Simulation summary

Compound & Symmetry & Case & Method & Result \\
\hline
cubic Rb$_2$MnI$_6$ & No. 225 & - & HSE06 hybrid DFT & net magnetization 0.34 μ_B/atom \\
Mn5CoZn4 & P4/mmm & - & DFT (PBEsol) & net magnetization 1.60 μ_B/atom \\
Ru3Ir & P3m1 & -1.2% biaxial strain in the (0001) plane & r2SCAN meta-GGA & average DOS within approximately ±0.4 eV of the Fermi level 0.788 states/eV per atom; total energy per atom referenced to zero strain 9.465 meV/atom; avg. in-plane stress (+ = tension) -9.466 GPa \\
NbO & Pm-3m & +6.75% shear strain between [001] and [110] & r2SCAN meta-GGA & mean NN distance 2.109 Å; shortest Nb–neighbor distance in the first coordination shell 2.109 Å; largest Nb–ligand distance in the first coordination shell 2.110 Å \\
trigonal CsHgAlF$_6$ & No. 149 & - & SCAN0 & theoretical E$_g$^dir 6.319 eV \\
monoclinic CaTiCl$_5$ & No. 15 & - & DFT (PBEsol) & formation energy from the elements -1.94 eV atom⁻¹ \\
monoclinic Ga$_2$Al$_2$BAs$_5$ & No. 8 & Cm site ordering, fraction of unlike pairs = 53% & HSE06 hybrid DFT & configurational energy relative to the ordered Cm structure containing 58% unlike pairs 0.274 meV/atom \\
cubic RuPdSb & No. 216 & - & AM05 & formation energy from the elements -0.03 eV atom⁻¹ \\